HSE06 gives a neutral Zn vacancy (V<sub>Zn</sub>) in Ca<sub>2</sub>Pd<sub>3</sub>Zn in #166 (24-atom supercell, referenced to the pure elements) (remark: doubtful: it includes the strain energy of another functional's geometry) a formation enthalpy of 1.81 eV.

HSE06 gives neutral interstitial Ge (Ge<sub>i</sub>) in Ge<sub>13</sub>Sn in #44 (28-atom supercell, Sn-rich conditions) (remark: doubtful: it includes the strain energy of another functional's geometry) a formation enthalpy of 4.10 eV.

LDA predicts that a neutral Sn vacancy (V<sub>Sn</sub>) (site 5 of 5) in CdO<sub>8</sub>Sn<sub>7</sub> in #38 (32-atom supercell, referenced to the pure elements) (remark: doubtful: it includes the strain energy of another functional's geometry) has a formation enthalpy of 4.09 eV.

PBEsol predicts that a neutral O vacancy in Zr4C2NO in R-3m (32-atom cell, from the pure elements) has a formation enthalpy of 4.82 eV.

PBEsol gives a neutral C vacancy in Y8C3NS4 in R-3m (32-atom cell, from the pure elements) a formation enthalpy of 1.41 eV.

r2SCAN gives a neutral vanadium-on-Sr antisite defect in AlO<sub>5</sub>SrV in #15 (32-atom supercell, referenced to the pure elements) a formation enthalpy of 3.50 eV.

r2SCAN+D3(BJ) predicts that a neutral Pt vacancy (V<sub>Pt</sub>) (site 2 of 3) in Pt<sub>3</sub>SSe<sub>7</sub>Ti in #8 (24-atom supercell, referenced to the pure elements) has a formation enthalpy of 3.21 eV.

optB88-vdW gives a neutral Cs vacancy (4-fold site) in Cs2S in Pnma (48-atom cell, Cs-rich) (remark: doubtful: it includes the strain energy of another functional's geometry) a formation enthalpy of 2.47 eV.

r2SCAN+D4 predicts that a neutral Au vacancy (next to 7 In and 1 Sb) in Au3In4Sb2 in P3m1 (36-atom cell, from the pure elements) (remark: doubtful: it includes the strain energy of another functional's geometry) has a formation enthalpy of 0.99 eV.

r2SCAN+rVV10 predicts that a neutral Te interstitial in RaMnTeO6 in P312 (27-atom cell, from the pure elements) (remark: doubtful: it includes the strain energy of another functional's geometry) has a formation enthalpy of 4.52 eV.

r2SCAN+rVV10 gives a neutral Bi-on-Ge antisite defect (Bi<sub>Ge</sub>) (next to 3 S) in Bi<sub>2</sub>Ge<sub>2</sub>STe<sub>4</sub> in #160 (36-atom supercell, referenced to the pure elements) a formation enthalpy of -0.27 eV.

PET-MAD-S 1.6 (machine-learned potential) predicts that a neutral N vacancy (site 3 of 3) in HfTi7N4 in Imm2 (36-atom cell, from the pure elements) has a formation enthalpy of 4.66 eV.